Q: What does r2SCAN meta-GGA give for monoclinic lanthanum(III) tungstate (No. 15)?
A: The threshold energy for strong absorption (10 per micrometer) is 4.490 eV, the 589 nm reflectivity is 13.12 %, the 589 nm refractive index is 2.136, the extinction coefficient κ (λ = 589 nm) is 0.000, the 193 nm refractive index is 2.021 and the extinction coefficient κ (λ = 193 nm) is 1.158.